Calculated properties

Compound, Space group, Method, Result
monoclinic AlRe4O12, "P2_1/c, no. 14", DFT-r2SCAN, magnetic moment 0.0 μ_B/atom
orthorhombic Zr4TaWTc4C5, "Pma2, no. 28", DFT-PBEsol, mean atomic volume 13 Å^3/atom